Si<sub>4</sub>C<sub>3</sub>Ge in #8 was studied in DFT (PBE), where its unit cell dimension a equals 10.84 Å, its b equals 2.789 Å, its lattice parameter c equals 6.762 Å, its crystallographic density D<sub>x</sub> equals 3.643 g/cm^3, its average nearest-neighbor distance equals 1.876 Å and its ∠(a, c) of the conventional cell equals 99.79 °.